We ran TASK on barium nickelate (space group No. 186) and found that its calculated largest spacing between adjacent energy levels near the Fermi level is 1.546 eV and its calculated energy gap between occupied and unoccupied states is 1.546 eV. We ran HSE on uranium dibismuthide (space group No. 129) (remark: not the ground state) and found that its density of states within about 0.2 eV of the Fermi energy is 0.324 states/eV per atom, its degree of spin polarisation around E_F is 9.13 % and its maximum site-projected spin moment is 2.072 Bohr magnetons. Experiment gives it an ordered moment of 2.1 μB (Cu2Sb type, for U, neutron diffraction). When an Al substitutional on Cd (Al(Cd)) (site 3 of 4) in Cd₄Hg₃Te₇ (space group No. 5) (1 in 8) is calculated with r²SCAN+D3(BJ)-ATM, the substitution energy is 0.99 eV. When Y₄AuCu₂Zn(10-10) surface (space group No. 166) (4.3 Å film) is calculated with HSE (remark: doubtful: it includes the strain energy of another functional's geometry), the surface energy per unit area is 1.20 J/m^2.